Within r2SCAN, CdHg3SeS3 (R3m) is found to have an energy of mixing from CdHg3Se4 and CdHg3S4 in the P-43m structure of 4.239 meV/atom.
CdHg₃Se₃S (R3m, #160) was studied in mBEEF, where its energy of mixing from CdHg3Se4 and CdHg3S4 in the P-43m structure equals 4.485 meV/atom.